* 2-atom Pt cluster on the hydroxylated m-HfO2 (-111) surface, with terminal and bridging OH coverages of 2.3 and 2.3 nm⁻², unreacted with the surface: HSE06+D3(BJ)//r2SCAN+rVV10 (remark: the same calculation in r2SCAN+rVV10 missed its lab check; rests on an intact structure that is metastable against reacting with the surface) energy of the non-flat (heaped or upright) geometry referenced to the flat-lying geometry 0.72 eV
* antimonselite (Sb2Se3), point defect Ag_Sb, on the 4c site with 6 Se neighbours at a mean 2.95 Å: r2SCAN+rVV10 with HSE06 band edges (remark: a lower state may be missing; a charge may not be stable) ZPL (e⁻ capture at q = -1) 0.94 eV, reorganization energy for electron capture by the q = -1 defect 0.21 eV, mean phonon energy of the q → q − 1 electron-capture transition with q = -1 16 meV, Huang–Rhys factor (lower bound) for electron capture in the -1 charge state 12.9, classical activation energy for non-radiative electron capture by a centre of charge -1 0.65 eV, spectral width of the emission at room temperature (e⁻ capture, initial q = -1) 0.25 eV
* bare θ-TaN(0001), ending in Ta, surface Ta atom (bonded to 3 N, and to Cl of the adsorbate; level with the adsorbate-free surface's top heavy atom; one of 5 alike) beside reacted HfCl4 (split into Cl2Hf (on Ta) and 2 × Cl (on Ta)), coverage 1.12 per nm²: RPBE ΔSCF on r2SCAN+rVV10 geometries (remark: its lab check passed, but had no case like this; the surface is metastable, as it has a lower form; other products may be lower) tantalum 4f7/2 core-electron binding energy shift (ΔCEBE) from the same level in the substrate -0.65 eV
* CdF2(111), reaction Cd* + F* + C2H6(g) → Cd(C2H5)* + HF(g) at a top Cd atom (originally bonded to 7 F), 1.50 nm² cell: rev-vdW-DF2//r2SCAN+rVV10 (remark: not checked against measurements; a state may be metastable) ligand-uptake reaction energy 1.90 eV
* amorphous Ga2O3, Ga atom (bonded to 6 O; 3.96 Å from the defect) at an O vacancy with one H 3.0 Å away (charge -1; as H on metal; the missing O was bonded to 3 Ga; the metals nearest to the vacant site are Ga at 1.0 Å, Ga at 1.8 Å, Ga at 2.5 Å, Ga at 3.0 Å and Ga at 3.2 Å): r2SCAN meta-GGA (remark: such values missed their lab check; a learned potential made the glass; metals trap two of the electrons; includes a lasting rearrangement of the glass) nuclear quadrupole coupling constant C_Q of ⁷¹Ga 15.6 MHz, quadrupolar asymmetry 0.79
* amorphous oxide of In and Ga in the atomic ratio 1:2, O atom (bonded to 1 In and 2 Ga; to 2 In and 2 Ga without the defect; 3.79 Å from the defect) at an O vacancy holding one H (charge -1; as H on metal; the missing O was bonded to 3 Ga; nearest metals Ga at 2.0 Å, Ga at 2.0 Å, Ga at 2.6 Å, In at 3.2 Å and Ga at 3.3 Å): LAK on r2SCAN geometries (remark: such values missed their lab check; a learned potential made the glass; metals trap two of the electrons, and in HSE06 such forms are almost never as stable as charge +1) ¹⁷O quadrupole coupling constant (C_Q) 4.47 MHz
* low quartz (SiO2), Li_i-B_Si associate, charge +1, spin 1/2, about C1 symmetry, nucleus: B with 3 O at 1.35 to 1.41 Å, part of the defect, 2.49 Å from the atom with the most spin: HSE06 hybrid DFT nuclear quadrupole coupling constant of ¹¹B 3.53 MHz, η_EFG 0.23, Voronoi atomic spin population ρ -0.002 electrons, spin-up minus spin-down p occupation in the atom's PAW sphere -0.001 electrons
* tetragonal (P42/nmc) HfO2 with Tm on 6.25% of the cation sites and compensating vacancies on 1.56% of the O sites, stress-free, one quasi-random Hf30Tm2O63 cell: r2SCAN+rVV10 (remark: not checked against measurements) Hill average of the bulk modulus, K_H 205 GPa, shear modulus G (VRH) 66 GPa
* adsorbate-free Ru(0001), Cr atom (bonded to 6 C, and to 3 Ru of the surface) of intact adsorbed Cr(CO)6, coverage 0.99 per nm²: r2SCAN+rVV10 (remark: at best metastable, as a reacted form is lower) smallest bond length d(Cr–C) 1.89 Å, longest Cr–C bond length 1.98 Å, Cr–Ru bond length to the surface 2.77 Å, vertical offset Δz from the highest non-H atom of the pre-adsorption surface 2.4 Å
* adsorbate-free In2O3(111) in the bixbyite structure, C atom (bonded to O and 2 C, and to O of the surface) of intact adsorbed acetylacetone (enol), coverage 0.56 per nm²: r2SCAN ΔSCF on r2SCAN+rVV10 geometries (remark: at best metastable, as a reacted form is lower) E_B(C 1s) (adsorbate-free surface E_vac = 0, calibrated to one experimental line) 292.83 eV
* near-interface Si-O bond (regular, non-defective) in the SiO2/Si0.5Ge0.5(001) stack, Si0.5Ge0.5 strained to Si, 0.8 Å into the amorphous SiO2 from interface 1, total charge 0, reaction: Si-O + HF → Si-F + H-O: r2SCAN+rVV10 (remark: one path at one site in one model; an end point may not be fully relaxed; not checked against measurements) forward reaction barrier 1.70 eV, activation energy for the reverse reaction, E_a,r 0.40 eV, energy difference between final and initial states, E_f − E_i 1.30 eV
* near-interface Si dangling bond backed by three O, SiO2 on Si(001), 3.1 Å into the amorphous SiO2 from interface 1, total charge 0, reaction: Si-F + H2O → Si-OH + HF: HISS (remark: one path at one site in one model; not checked against measurements) initial-state energy E_IS referenced to the isolated neutral passivated dangling bond and H2O(g) -0.21 eV, transition state (TS) energy with the non-interacting neutral passivated defect and H2O gas molecule as the reference 1.31 eV, relative energy of the final state (zero = neutral passivated site alone + H2O gas) 0.20 eV